Relaxed structures from a DFT study of interstitial H in amorphous In-Sn-Zn oxide (In:Sn:Zn = 1:1:1)

They can include metastable forms and reference structures, such as a clean host or a free molecule. Learned potentials proposed many of the starting structures, and made any amorphous part.

A periodic cell (HIn20O90Sn20Zn20, charge -1), relaxed in HSE06:
151
Lattice="12.3963 0 0 0 12.3963 0 0 0 12.3963" pbc="T T T"
O 11.408 1.207 0
O 7.34 1.268 0.031
Sn 8.838 8.098 0.184
Sn 5.525 8.811 0.162
O 1.69 2.307 0.325
O 7.556 9.618 0.475
O 6.615 4.258 0.637
O 0.613 7.41 0.571
O 5.121 10.649 0.62
O 4.344 1.743 0.681
O 12.023 5.008 0.675
O 8.919 6.195 0.687
Zn 10.073 4.557 0.752
In 7.906 11.637 0.984
Zn 6.094 2.476 1.105
O 12.129 10.226 1.15
Sn 1.294 4.071 1.305
O 3.025 11.882 1.348
In 2.559 7.692 1.393
O 9.565 2.36 1.51
Zn 1.39 10.947 1.749
O 9.96 11.88 1.739
In 7.175 5.727 1.847
O 4.616 7.944 1.777
O 9.809 8.425 1.972
Zn 12.151 6.53 2.142
In 11.29 1.371 2.205
In 2.843 1.37 2.256
O 1.883 5.856 2.3
H 10.14 4.718 2.471
O 0.879 0.315 2.618
O 0.033 3.104 2.555
O 2.782 3.405 2.565
O 2.235 9.367 2.624
In 4.589 11.096 2.595
O 6.6 11.924 2.566
In 10.646 10.177 2.723
O 7.01 7.534 2.837
Zn 8.367 2.873 2.897
O 6.355 2.519 3.034
O 5.055 5.476 3.348
O 7.889 4.637 3.569
Zn 8.653 8.232 3.587
O 4.29 0.537 3.739
Sn 5.198 7.536 3.66
Sn 3.064 5.025 3.773
O 11.581 6.516 3.91
O 8.979 10.106 4.038
Sn 6.514 0.809 4.09
O 4.776 9.629 4.075
In 9.862 5.375 4.204
O 3.244 7.226 4.187
O 11.253 1.049 4.311
O 8.491 1.454 4.274
O 11.902 10.636 4.272
Zn 0.31 3.239 4.439
Sn 2.587 9.118 4.618
Sn 0.61 12.35 4.581
In 6.025 4.016 4.728
O 1.411 4.812 4.93
O 2.227 11.065 4.968
O 1.507 1.708 5.126
O 8.871 7.022 5.084
O 10.675 3.712 5.241
O 3.908 3.779 5.152
Zn 0.48 6.516 5.449
O 0.823 8.493 5.371
Zn 3.63 1.67 5.454
O 6.909 11.755 5.541
O 5.737 1.902 5.611
O 5.617 7.398 5.61
Sn 9.899 1.7 5.729
Sn 8.745 10.598 5.91
In 5.538 10.147 6.096
Sn 12.08 9.921 6.188
O 7.048 5.051 6.255
O 7.396 9.219 6.389
Sn 7.438 7.092 6.481
O 3.64 9.302 6.48
O 0.213 11.854 6.513
Zn 2.633 4.607 6.694
O 10.26 9.564 6.729
O 9.428 12.271 6.746
O 8.332 2.283 6.943
O 2.211 6.599 6.873
Zn 11.712 3.954 7.009
Zn 2.576 10.954 7.05
O 2.925 0.585 7.13
O 11.308 1.949 7.112
In 6.625 1.022 7.298
In 0.914 1.408 7.306
O 12.008 6.098 7.278
In 4.186 7.171 7.307
O 1.232 3.513 7.56
O 4.381 5.05 7.59
In 8.275 4.192 7.673
O 0.865 9.681 7.835
O 5.43 11.484 7.788
O 8.689 6.449 7.941
O 6.199 7.51 8.118
O 10.239 4.264 8.296
O 5.15 2.098 8.422
In 1.141 7.568 8.433
Sn 10.535 6.262 8.612
In 9.549 0.079 8.882
O 11.216 8.093 8.95
O 8.473 10.455 8.942
In 3.848 0.46 8.998
Sn 5.128 4.035 9.102
O 3.232 7.722 9.127
O 0.624 0.538 9.18
O 7.454 0.496 9.181
O 2.784 10.964 9.23
Zn 1.335 4.191 9.359
O 7.138 4.237 9.367
Sn 0.73 10.937 9.547
In 6.506 10.917 9.504
O 11.043 10.994 9.613
Sn 9.882 9.311 9.677
O 3.23 4.056 9.917
O 9.999 1.673 10.046
O 1.241 6.08 10.007
Sn 6.59 7.353 10.046
Zn 10.656 3.598 10.124
Zn 3.127 9.282 10.248
O 5.267 5.863 10.272
O 8.515 7.911 10.416
O 0.165 3.161 10.48
O 10.79 5.689 10.471
O 1.051 9.176 10.479
O 5.74 9.181 10.457
Zn 6.418 1.366 10.62
O 5.178 12.206 10.566
O 2.8 1.328 10.657
In 3.248 6.224 10.728
O 5.41 3.018 10.939
Sn 0.715 1.365 11.098
Zn 7.336 4.216 11.298
Zn 12.362 6.07 11.474
O 0.659 11.758 11.472
O 9.228 3.645 11.6
O 9.122 11.994 11.621
Sn 3.499 2.958 11.667
O 10.382 9.205 11.661
O 3.555 8.109 11.869
Sn 9.347 1.654 11.963
O 6.678 7.242 12.149
Zn 0.003 8.941 12.063
In 11.039 11.44 12.192
Zn 4.161 12.241 12.192
O 2.797 4.749 12.373

A periodic cell (HIn20O90Sn20Zn20, charge -1), relaxed in r2SCAN:
151
Lattice="12.3963 0 0 0 12.3963 0 0 0 12.3963" pbc="T T T"
O 11.483 1.137 0.044
Zn 4.68 12.379 0.022
Sn 8.952 8.189 0.076
Sn 5.567 8.713 0.178
O 6.582 0.805 0.31
O 1.573 2.498 0.296
O 9.291 6.24 0.284
O 7.624 9.578 0.568
O 6.895 4.142 0.736
O 5.17 10.529 0.74
O 4.221 2.103 0.826
O 11.891 5.343 0.758
O 0.693 7.751 0.955
O 12.161 10.33 1.1
In 7.813 11.671 1.088
Zn 6.065 2.473 1.226
Sn 1.167 4.297 1.279
O 3.141 12.026 1.267
O 9.432 2.262 1.409
Zn 10.465 4.109 1.455
Zn 1.476 11.056 1.534
In 7.588 5.798 1.56
In 2.63 7.771 1.574
O 4.73 7.744 1.805
O 9.931 11.829 1.769
O 9.965 8.292 1.948
Zn 11.795 6.94 2.08
In 11.179 1.217 2.197
In 2.81 1.444 2.254
O 12.05 3.243 2.413
O 1.931 5.889 2.362
O 0.874 0.341 2.589
O 2.531 9.651 2.659
In 10.733 10.14 2.673
In 4.503 11.035 2.667
O 2.355 3.39 2.753
O 9.043 4.712 2.766
O 6.57 11.813 2.8
Zn 8.311 2.894 2.911
O 7.128 7.279 2.908
O 6.399 2.645 3.126
Zn 8.67 8.248 3.531
O 4.962 5.321 3.726
Sn 5.267 7.384 3.712
O 4.255 0.589 3.784
Sn 2.93 5.006 3.872
O 11.517 6.544 3.894
O 9.021 10.093 3.963
Sn 6.464 0.898 4.126
O 4.885 9.543 4.137
O 3.239 7.275 4.161
O 11.26 1.096 4.32
O 8.489 1.531 4.321
Zn 0.322 3.179 4.266
O 11.954 10.596 4.255
In 9.893 5.473 4.526
Sn 0.618 12.327 4.559
Sn 2.669 9.159 4.675
O 1.213 4.825 4.973
O 1.471 1.701 5.104
O 8.927 7.17 5.114
O 2.261 11.088 5.105
O 3.586 3.643 5.318
O 10.669 3.703 5.255
Zn 0.414 6.577 5.42
O 0.873 8.486 5.395
Zn 3.571 1.566 5.464
In 5.624 4.137 5.476
O 6.948 11.845 5.622
O 5.69 1.954 5.713
O 5.704 7.284 5.662
Sn 9.889 1.748 5.77
Sn 8.77 10.636 5.834
O 7.401 5.024 6.106
In 5.586 10.181 6.085
Sn 12.113 9.943 6.207
O 7.436 9.245 6.358
O 3.704 9.258 6.527
O 0.112 11.916 6.484
Sn 7.557 7.142 6.56
O 10.267 9.614 6.739
O 9.477 12.298 6.698
Zn 11.839 4.125 6.839
Zn 2.546 4.601 6.762
O 2.32 6.529 6.921
O 11.365 2.001 7.143
O 8.373 2.327 7.112
O 2.996 0.599 7.166
O 11.979 6.072 7.247
Zn 2.742 10.926 7.17
In 6.645 1.014 7.345
In 0.997 1.385 7.267
O 4.698 4.981 7.399
In 4.256 7.207 7.369
O 1.211 3.495 7.61
O 0.964 9.749 7.8
O 5.36 11.43 7.798
In 8.324 4.262 7.865
O 8.906 6.435 7.922
O 6.285 7.502 8.148
O 10.34 4.194 8.322
In 1.16 7.616 8.421
O 5.253 2.195 8.499
O 11.349 8.088 8.793
In 9.476 12.263 8.842
Sn 10.713 6.146 8.902
O 8.466 10.325 8.909
Zn 11.122 2.609 9.01
O 7.452 0.313 9.126
In 3.885 0.529 9.084
O 3.219 7.818 9.127
O 0.714 0.537 9.157
Sn 5.069 4.141 9.185
O 2.847 10.991 9.266
Zn 1.242 4.316 9.378
O 7.104 4.9 9.479
Sn 9.954 9.211 9.529
In 6.46 10.803 9.505
Sn 0.776 10.938 9.54
O 11.078 10.92 9.589
O 3.14 4.139 9.855
O 1.072 6.141 9.941
O 10.424 1.216 10.012
Sn 6.679 7.099 10.059
O 0.129 3.061 10.342
O 5.013 5.976 10.295
Zn 3.196 9.348 10.318
O 8.578 7.879 10.381
O 1.103 9.16 10.447
O 5.841 9.03 10.511
O 5.208 12.19 10.557
Zn 6.566 1.307 10.712
O 2.812 1.443 10.675
O 8.063 2.539 10.755
In 3.008 6.369 10.787
O 5.345 3.149 10.977
Sn 0.787 1.33 11.123
H 11.359 3.45 11.326
Zn 7.152 4.105 11.297
Zn 10.776 5.648 11.474
O 0.712 11.728 11.465
O 10.476 9.231 11.575
Sn 3.42 3.102 11.681
O 10.456 3.662 11.721
O 9.02 12.14 11.705
Sn 9.542 1.768 11.772
O 3.549 8.196 11.947
Zn 0.122 8.902 12.036
In 10.983 11.425 12.088
O 6.807 7.121 12.212
O 2.711 4.895 12.381

A periodic cell (HIn20O90Sn20Zn20, charge -1), relaxed in HSE06:
151
Lattice="12.3963 0 0 0 12.3963 0 0 0 12.3963" pbc="T T T"
O 11.491 1.14 0.039
Zn 4.691 12.345 0.016
Sn 8.944 8.206 0.09
Sn 5.557 8.699 0.172
O 6.575 0.767 0.303
O 1.571 2.504 0.265
O 9.292 6.27 0.298
O 7.619 9.585 0.57
O 6.893 4.155 0.735
O 5.148 10.497 0.745
O 4.213 2.096 0.801
O 11.917 5.334 0.761
O 0.717 7.777 0.985
O 12.163 10.354 1.109
In 7.829 11.671 1.096
Zn 6.064 2.465 1.192
Sn 1.188 4.281 1.268
O 3.159 12.019 1.29
O 9.46 2.254 1.409
Zn 10.491 4.093 1.454
In 7.602 5.793 1.557
In 2.646 7.764 1.596
Zn 1.487 11.048 1.597
O 4.735 7.743 1.81
O 9.94 11.838 1.786
O 9.951 8.321 1.953
Zn 11.829 6.923 2.084
In 11.199 1.215 2.195
In 2.844 1.434 2.256
O 1.962 5.865 2.346
O 12.078 3.233 2.405
O 0.893 0.352 2.608
O 2.382 3.375 2.731
O 2.544 9.646 2.672
In 10.726 10.15 2.68
In 4.529 11.032 2.669
O 9.059 4.709 2.759
O 6.579 11.816 2.799
Zn 8.325 2.885 2.905
O 7.115 7.258 2.905
O 6.424 2.596 3.083
Zn 8.655 8.247 3.535
Sn 5.261 7.377 3.715
O 4.266 0.585 3.788
O 4.947 5.322 3.768
Sn 2.935 4.979 3.859
O 11.527 6.548 3.9
O 9.018 10.092 3.97
Sn 6.475 0.897 4.125
O 3.239 7.294 4.141
O 4.893 9.551 4.138
O 11.956 10.615 4.246
O 11.261 1.106 4.318
O 8.492 1.538 4.337
Zn 0.308 3.178 4.274
In 9.913 5.476 4.503
Sn 0.614 12.338 4.567
Sn 2.68 9.168 4.676
O 1.228 4.832 4.954
O 1.461 1.7 5.118
O 8.894 7.13 5.102
O 2.245 11.084 5.111
O 3.576 3.638 5.325
O 10.668 3.712 5.254
Zn 0.432 6.59 5.425
O 0.881 8.509 5.379
Zn 3.572 1.561 5.467
In 5.59 4.148 5.529
O 6.948 11.847 5.617
O 5.708 1.965 5.701
O 5.701 7.306 5.662
Sn 9.886 1.748 5.773
Sn 8.774 10.637 5.83
O 7.351 5.032 6.149
In 5.601 10.173 6.077
Sn 12.127 9.954 6.192
O 7.449 9.247 6.364
O 3.714 9.264 6.514
O 0.118 11.917 6.481
Sn 7.547 7.137 6.562
O 10.284 9.629 6.691
O 9.461 12.297 6.702
Zn 2.517 4.613 6.751
Zn 11.817 4.136 6.855
O 2.313 6.548 6.919
O 11.357 1.999 7.134
O 8.375 2.338 7.105
O 2.989 0.609 7.176
Zn 2.741 10.927 7.171
In 6.652 1.03 7.337
In 0.99 1.393 7.269
O 11.978 6.088 7.26
O 4.67 4.989 7.414
In 4.247 7.216 7.369
O 1.191 3.502 7.611
O 0.941 9.739 7.804
O 5.363 11.412 7.784
In 8.319 4.267 7.862
O 8.896 6.437 7.917
O 6.281 7.493 8.149
O 10.327 4.202 8.319
In 1.152 7.611 8.428
O 5.252 2.201 8.486
O 11.319 8.098 8.801
In 9.469 12.247 8.84
Sn 10.696 6.158 8.891
O 8.472 10.321 8.944
Zn 11.101 2.601 9.002
O 7.447 0.303 9.105
O 0.695 0.535 9.145
In 3.883 0.532 9.078
O 3.215 7.816 9.122
Sn 5.069 4.141 9.184
O 2.824 10.999 9.258
Zn 1.241 4.311 9.392
O 7.089 4.879 9.463
In 6.451 10.801 9.483
Sn 0.759 10.942 9.528
Sn 9.952 9.213 9.571
O 11.07 10.915 9.589
O 3.149 4.139 9.852
O 1.098 6.148 9.943
O 10.39 1.214 10.002
Sn 6.671 7.119 10.06
O 0.113 3.049 10.33
O 5.025 5.978 10.289
Zn 3.16 9.34 10.316
O 8.569 7.883 10.398
O 5.853 9.036 10.511
O 1.091 9.181 10.454
O 5.2 12.182 10.535
O 2.797 1.454 10.646
Zn 6.579 1.284 10.713
O 8.061 2.522 10.804
In 3.025 6.361 10.782
O 5.333 3.144 10.964
Sn 0.784 1.332 11.105
H 11.358 3.449 11.322
Zn 7.136 4.096 11.291
O 0.692 11.742 11.439
Zn 10.768 5.647 11.478
O 10.468 9.239 11.594
Sn 3.416 3.093 11.665
O 10.464 3.657 11.723
O 9.043 12.147 11.736
Sn 9.558 1.764 11.779
O 3.554 8.176 11.948
Zn 0.135 8.921 12.061
In 10.995 11.437 12.101
O 6.797 7.13 12.205
O 2.714 4.877 12.363

A periodic cell (In20O90Sn20Zn20), relaxed in r2SCAN:
150
Lattice="12.3963 0 0 0 12.3963 0 0 0 12.3963" pbc="T T T"
O 11.48 1.273 0.033
O 2.733 4.928 0.057
Sn 8.955 8.187 0.149
Zn 4.708 12.385 0.078
Sn 5.624 8.732 0.237
O 6.57 0.811 0.312
O 1.559 2.552 0.281
O 11.944 5.19 0.524
O 7.643 9.641 0.536
O 6.954 4.22 0.567
O 9.362 6.325 0.654
O 4.222 2.113 0.836
O 0.661 7.644 0.839
O 5.146 10.526 0.766
Zn 6.109 2.579 1.1
O 12.183 10.364 1.133
In 7.836 11.728 1.074
Zn 10.192 4.363 1.211
Sn 1.137 4.305 1.336
O 3.153 12.014 1.305
O 9.429 2.319 1.379
In 7.499 5.801 1.65
In 2.552 7.808 1.615
Zn 1.479 11.091 1.598
Zn 11.498 6.933 1.748
O 9.95 11.918 1.75
O 4.683 7.755 1.84
O 9.974 8.468 1.976
In 11.163 1.374 2.214
In 2.877 1.435 2.292
O 1.951 5.899 2.384
O 12.071 3.317 2.474
O 0.904 0.398 2.611
O 2.487 9.636 2.727
In 10.724 10.265 2.726
In 4.517 11.018 2.698
O 2.377 3.386 2.8
O 8.95 4.702 2.817
O 6.572 11.784 2.806
Zn 8.33 2.876 2.936
O 7.103 7.399 2.903
O 6.404 2.608 3.035
Zn 8.696 8.3 3.548
O 11.458 6.461 3.573
O 5.04 5.339 3.706
Sn 5.266 7.419 3.741
O 4.257 0.573 3.825
Sn 3.016 5.051 3.855
O 9.017 10.164 4.002
Sn 6.449 0.9 4.099
Zn 0.659 3.139 4.119
O 4.833 9.546 4.2
O 12.046 10.556 4.25
O 11.227 1.006 4.316
O 8.454 1.476 4.322
O 3.241 7.239 4.257
In 9.927 5.478 4.523
Sn 0.616 12.326 4.561
Sn 2.659 9.143 4.744
O 1.27 4.878 4.954
Zn 0.356 6.63 4.997
O 1.526 1.677 5.116
O 8.889 7.165 5.09
O 10.461 3.619 5.21
O 2.257 11.063 5.203
O 3.613 3.702 5.33
O 0.862 8.444 5.434
Zn 3.616 1.572 5.515
In 5.639 4.174 5.524
O 5.697 1.993 5.699
O 5.652 7.273 5.702
O 6.898 11.868 5.672
Sn 9.862 1.72 5.755
Sn 8.754 10.672 5.876
In 5.564 10.172 6.133
O 7.38 5.05 6.185
Sn 12.123 9.954 6.219
Zn 11.993 3.979 6.434
O 11.502 5.889 6.428
O 7.421 9.262 6.372
Sn 7.511 7.17 6.535
O 0.071 11.944 6.485
O 3.684 9.185 6.62
O 10.269 9.604 6.703
Zn 2.59 4.674 6.752
O 9.454 12.316 6.778
O 11.382 2.107 7.1
O 2.995 0.613 7.204
O 8.397 2.343 7.151
O 2.194 6.523 7.228
Zn 2.816 10.924 7.243
In 6.657 1.06 7.338
In 0.992 1.366 7.265
O 1.234 3.497 7.484
O 4.677 5.007 7.484
In 4.208 7.193 7.497
O 0.954 9.778 7.829
O 5.232 11.366 7.84
In 8.32 4.259 7.902
O 8.86 6.545 7.919
Sn 10.805 6.208 8.229
O 6.265 7.516 8.183
O 5.255 2.24 8.499
O 10.235 4.378 8.712
In 1.146 7.745 8.663
O 11.304 8.056 8.712
Zn 11.109 2.687 8.922
O 8.435 10.276 8.991
In 9.414 12.26 8.966
O 7.375 0.254 9.095
In 3.875 0.569 9.113
O 0.667 0.581 9.155
Zn 1.32 4.32 9.215
Sn 5.139 4.175 9.283
O 3.141 7.717 9.379
O 2.801 10.993 9.354
O 7.178 4.93 9.521
O 0.091 5.879 9.506
In 6.398 10.788 9.521
O 11.056 10.888 9.535
Sn 0.727 10.989 9.549
Sn 9.941 9.182 9.587
O 3.104 4.393 9.912
O 10.478 1.286 9.969
Sn 6.78 7.114 10.076
O 0.126 3.18 10.282
O 5.148 5.998 10.368
O 8.704 7.743 10.442
O 1.014 9.147 10.442
Zn 3.15 9.396 10.439
O 2.715 1.574 10.577
O 7.998 2.432 10.632
O 5.874 9.008 10.552
O 5.151 12.202 10.585
Zn 6.467 1.349 10.72
O 5.252 3.124 10.996
In 3.263 6.368 11.021
Sn 0.71 1.414 11.101
Zn 11.547 4.763 11.051
Zn 7.857 4.225 11.285
O 0.647 11.786 11.454
O 9.887 3.937 11.64
O 10.468 9.262 11.602
Sn 9.559 1.875 11.713
Sn 3.377 3.115 11.708
O 9.064 12.207 11.655
O 3.547 8.264 12.027
Zn 0.068 8.961 12.094
In 10.979 11.5 12.162
O 6.876 7.166 12.26
